Simulation summary

When a Zn atom (bonded to 4 O; 3.31 Å from the defect) at interstitial H (charge -1; as a hydroxyl; nearest metals Ga at 2.4 Å, Zn at 2.6 Å, Zn at 2.7 Å, Zn at 3.1 Å and Ga at 3.2 Å) in amorphous Ga-Zn-O with Ga:Zn = 2:1 is calculated with LAK on r2SCAN geometries (remark: such values missed their lab check; a learned potential made the glass; metals trap two of the electrons), the C_Q(⁶⁷Zn) is -30.1 MHz.
We ran PBEsol on HSE06 geometries on F on O's site next to interstitial H in α-quartz GeO2 (P3121) (charge +1, spin 1/2, about C1 symmetry, nucleus: O with 2 Ge at 1.74 to 1.76 Å, 3.24 Å from the atom with the most spin) (remark: this charge is never the stable one) and found that its ¹⁷O Fermi contact term is -12.4 MHz, its axial component of the ¹⁷O hyperfine tensor, (A∥ − A_iso)/2 is -2.22 MHz, its ¹⁷O quadrupolar coupling constant C_Q is -7.24 MHz and its net spin within the atom's Voronoi cell is 0.021 electrons.